Computed values

Calculations on an O atom (of a hydroxyl; neighbours Ga at 1.98 Å (which has 5 O), In at 2.20 Å (6 O), Zn at 2.30 Å (5 O); H at 0.969 Å; 0.97 Å from the defect) at interstitial H (charge +1; as a hydroxyl; nearest metals Zn at 2.5 Å, Ga at 2.5 Å, In at 2.6 Å, Zn at 2.6 Å and In at 2.9 Å) in amorphous InGaZnO4 with HSE06 on r²SCAN geometries (remark: such values missed their lab check; a learned potential made the glass; includes a lasting rearrangement of the glass) yield a quadrupole coupling C_Q of ¹⁷O of -6.16 MHz and a field-gradient asymmetry η of 0.55.
Calculations on a surface O atom (bonded to Si, and to Hf of the adsorbate; 0.1 Å below the adsorbate-free surface's top heavy atom) beside the adsorbed product of the step O-H* + O-Hf(OMe)3* → (O)2Hf(OMe)2* + MeOH (earlier: Hf(OMe)4 monomer binds at O-H and loses OMe as MeOH) on amorphous SiO2 with 4.1 OH per nm² (coverage 0.69 per nm²) with PBEsol ΔSCF on r²SCAN+rVV10 geometries (remark: its lab check passed, but had no case like this; one small patch, and a learned potential made the glass; the surface is metastable, as it has a lower form; the product may have lower forms) yield a core-level O 1s binding energy (from the vacuum level of the adsorbate-free surface, calibrated to one measured line) of 537.15 eV and a core-level O 1s binding-energy shift (relative to the substrate's own line) of -1.01 eV.